formula	system	method	result
gaseous Co(C2Me2)(CO)(NO)⁻	doublet, anion of: (2-butyne)(carbonyl)(nitrosyl)cobalt	ωB97X-D3(BJ)	integrated spin density on the CO ligand (Hirshfeld partitioning) -0.10; Hirshfeld spin population on the nitrosyl ligand 0.17
gaseous RhCp(CO)(NCMe)⁺	doublet, cation of: (acetonitrile)(carbonyl)(cyclopentadienyl)rhodium	ωB97X-D3(BJ)	integrated spin density on the CO ligand (Hirshfeld partitioning) 0.06; Hirshfeld spin population on the acetonitrile ligand 0.04